Calculated properties

compound, system, method, result
the third transition state in the aqueous cleavage of the Si-O bond of Si(OH)2F-OSi(OH)3 (a cluster model of SiO2) by two HF, "3 further explicit waters, etchant at 1 mol/L, its parts already together, associative path; at this point: Si-O breaks", B3LYP-D4/C-PCM, distance between the central Si and the leaving O 2.265 Å; imaginary frequency magnitude 117 cm-1
the second transition state in the aqueous cleavage of the Si-O bond of SiH(SiH3)2-OH (a cluster model of silicon) by F⁻, "3 further explicit waters, etchant at 1 mol/L, associative path; at this point: Si-O breaks and 2 H transfers", B3LYP-D4/C-PCM, distance between the central Si and the leaving O 2.506 Å; imaginary frequency magnitude 698 cm-1
the fourth transition state in the aqueous cleavage of the Si-O bond of Si(NH2)2(OH)-OSiH3 (a cluster model of silicon oxynitride) by water, "3 further explicit waters, in pure water, associative path; at this point: Si-O breaks", B3LYP-D4/C-PCM, distance between the central Si and the leaving O 2.655 Å; imaginary frequency magnitude 107 cm-1
the intermediate in the aqueous cleavage of the Si-O bond of Si(OH)3-OSi(OH)3 (a cluster model of SiO2) by F⁻, "1 further explicit water, etchant at 1 mol/L, associative path; at this point: adduct", B3LYP-D4/C-PCM, distance between the central Si and the leaving O 1.741 Å; length of the new Si-F bond 1.743 Å; ∠(new ligand–central atom–leaving group) 180 deg
first transition state in the aqueous cleavage of the Si-O bond of Si(C2H5)(OH)2-OSiH3 (a cluster model of a low-k film or a silane's monolayer) by OH⁻, "3 further explicit waters, etchant at 1 mol/L, associative path; at this point: Si-O forms", B3LYP-D4/C-PCM, distance between the central Si and the leaving O 1.699 Å; imaginary frequency magnitude 170 cm-1; forming Si–O bond distance 2.346 Å; bond angle between the attacking and departing groups 173 deg
first transition state in the aqueous cleavage of the Si-O bond of Si(CH3)(OH)2-OSi(OH)3 (a cluster model of a low-k organosilicate) by H3PO4, "3 further explicit waters, etchant at 1 mol/L, associative path; at this point: Si-O forms", B3LYP-D4/C-PCM, distance between the central Si and the leaving O 1.672 Å; imaginary frequency magnitude 105 cm-1; forming Si–O bond distance 2.236 Å; bond angle between the attacking and departing groups 82 deg
fourth transition state in the aqueous cleavage of the Si-O bond of Si(NH2)3-OSiH3 (a cluster model of silicon oxynitride) by water, "3 further explicit waters, in pure water, associative path; at this point: Si-O forms", B3LYP-D4/C-PCM, distance between the central Si and the leaving O 1.687 Å; imaginary frequency magnitude 177 cm-1; forming Si–O bond distance 2.575 Å; bond angle between the attacking and departing groups 172 deg
"transition state 2 of the SiF3-OSiH3 + H2F3⁻ reaction in aqueous solution (Si–O scission, cluster model of SiO2)", "3 further explicit waters, etchant at 1 mol/L, associative path; at this point: Si-F forms and 3 H transfers", B3LYP-D4/C-PCM, distance between the central Si and the leaving O 1.695 Å; imaginary frequency magnitude 46 cm-1; forming Si–F bond distance 2.649 Å; bond angle between the attacking and departing groups 78 deg